Simulation summary

With DFT (PBEsol), we obtain for Cd$_{2}$OS (P3m1, No. 156) ((0001) in-plane biaxial strain of +2.4%) an E(ε) − E(0) of 6.672 meV/atom and an average in-plane stress (tensile positive) of 2.221 GPa.

With PET-OMat-S (machine-learned potential), we obtain for NiFe$_{7}$ (C2/m, No. 12) (uniaxial [100] strain of +1.6%, laterally clamped) an E(ε) − E(0) of 2.504 meV/atom and a uniaxial stress (tension positive) of 4.283 GPa.

With PET-MAD-S 1.6 (machine-learned potential), we obtain for HfTi$_{2}$CN$_{2}$ (Imm2, No. 44) (uniaxial strain ε = +0.5% along [100]) an E(ε) − E(0) of 0.281 meV/atom and a uniaxial stress (tension positive) of 1.784 GPa.

Calculations on In$_{2}$Sc$_{2}$YN$_{5}$ (Imm2, No. 44) (uniaxial strain ε = +1% along [100]) with SevenNet-l3i5 (machine-learned potential) yield an E(ε) − E(0) of 1.017 meV/atom and a uniaxial stress (tension positive) of 2.523 GPa.

Calculations on Cu$_{5}$Ni$_{3}$ (P2/m, No. 10) (+1.5% biaxial (010) strain at constant perpendicular cell length) with EAM (force field) yield an E(ε) − E(0) of 5.590 meV/atom and an average in-plane stress (tensile positive) of 4.980 GPa.

With MACE-MPA-0 (machine-learned potential), we obtain for Ag$_{4}$NaBr$_{5}$ (C2/m, No. 12) (+2.4% biaxial (001) strain at constant perpendicular cell length) an E(ε) − E(0) of 6.332 meV/atom and an average in-plane stress (tensile positive) of 1.539 GPa.

Calculations on PbSiGe$_{2}$ (P3m1, No. 156) ((0001) in-plane biaxial strain of +0.75%) with PET-MAD-S 1.6 (machine-learned potential) yield an E(ε) − E(0) of 1.055 meV/atom and an average in-plane stress (tensile positive) of 0.849 GPa.

Calculations on ScInN2 (P4/mmm) (+1.2% uniaxial strain along [110]) with DFT (PBE) yield an E(ε) − E(0) of 1.142 meV/atom and a uniaxial stress (tension positive) of 2.672 GPa.

With MACE-MPA-0 (machine-learned potential), we obtain for Ti$_{3}$CN$_{2}$ (P$\bar{3}$m1, No. 164) ((0001) in-plane biaxial strain of +0.8%) an E(ε) − E(0) of 2.169 meV/atom and an average in-plane stress (tensile positive) of 4.399 GPa.

With Tersoff (force field), we obtain for ordered Ge$_{0.9}$Si$_{0.1}$ (R3m, No. 160) (+0.75% shear deformation between [1$\bar{1}$00] and [0001]) an E(ε) − E(0) of 0.188 meV/atom and a shearing stress of 0.376 GPa.

With PET-OMAD-S (machine-learned potential), we obtain for a nanosheet of SnO (uniaxial strain of +2% parallel to the shortest primitive vector) an E(ε) − E(0) of -0.019 meV/atom and an in-plane uniaxial stress (+ tensile, − compressive) of 0.012 N/m.

Calculations on GaAl3N4 (P-43m) (-1% biaxial strain in the (001) plane) with MACE-MPA-0 (machine-learned potential) yield an E(ε) − E(0) of 1.887 meV/atom and an average in-plane stress (tensile positive) of -2.813 GPa.

Calculations on ordered Mg$_{0.5}$Zn$_{0.5}$O (P4/mmm, No. 123) ((001) in-plane biaxial strain of +2%) with DFT (r2SCAN) yield an E(ε) − E(0) of 6.242 meV/atom and an average in-plane stress (tensile positive) of 5.154 GPa.

Calculations on GeSiN$_{2}$O (Cm, No. 8) ((001) in-plane biaxial strain of -1.2%) with PET-MAD-S 1.6 (machine-learned potential) yield an E(ε) − E(0) of 3.345 meV/atom and an average in-plane stress (tensile positive) of -3.497 GPa.

With DFT (PBEsol), we obtain for AlIn$_{2}$N$_{3}$ (Imm2, No. 44) (uniaxial strain ε = -1.2% along [001]) an E(ε) − E(0) of 0.661 meV/atom and a uniaxial stress (tension positive) of -1.226 GPa.

Calculations on Hg4Zn4S3Te5 (P3m1) (+2.4% uniaxial strain along [1-100]) with DFT (PBEsol) yield an E(ε) − E(0) of 1.846 meV/atom and a uniaxial stress (tension positive) of 0.946 GPa.

Calculations on AuAgS (Fddd, No. 70) ((001) in-plane biaxial strain of -2.4%) with DFT (PBEsol) yield an E(ε) − E(0) of 1.318 meV/atom and an average in-plane stress (tensile positive) of -0.351 GPa.

With PET-OMat-S (machine-learned potential), we obtain for TiNb2CN2 (I4mm) (+2.25% shear strain between [001] and [100]) an E(ε) − E(0) of 1.884 meV/atom and a shearing stress of 2.521 GPa.

Calculations on Al$_{4}$CuRu (P4/mmm, No. 123) (+4.5% shear deformation between [100] and [001]) with PET-OMAD-S (machine-learned potential) yield an E(ε) − E(0) of 5.379 meV/atom and a shearing stress of 2.350 GPa.

Calculations on VMoN2 (P-3m1) (+2.4% biaxial strain in the (0001) plane) with MACE-MPA-0 (machine-learned potential) yield an E(ε) − E(0) of 18.11 meV/atom and an average in-plane stress (tensile positive) of 12.02 GPa.

With MACE-MPA-0 (machine-learned potential), we obtain for RhCo3 (Cmmm) (-0.8% biaxial strain in the (010) plane) an E(ε) − E(0) of 1.570 meV/atom and an average in-plane stress (tensile positive) of -2.651 GPa.

Calculations on SnCu$_{4}$Mg (F$\bar{4}$3m, No. 216) (uniaxial [110] strain of +1.5%, laterally clamped) with PET-OMAD-S (machine-learned potential) yield an E(ε) − E(0) of 1.721 meV/atom and a uniaxial stress (tension positive) of 2.527 GPa.

With DFT (PBE), we obtain for β-PbO$_{2}$ (uniaxial strain ε = -1% along [001]) an E(ε) − E(0) of 0.701 meV/atom and a uniaxial stress (tension positive) of -1.521 GPa.

With PET-MAD-S 1.6 (machine-learned potential), we obtain for GeSi$_{2}$ (Cm, No. 8) (uniaxial strain ε = -1% along [100]) an E(ε) − E(0) of 0.923 meV/atom and a uniaxial stress (tension positive) of -1.381 GPa.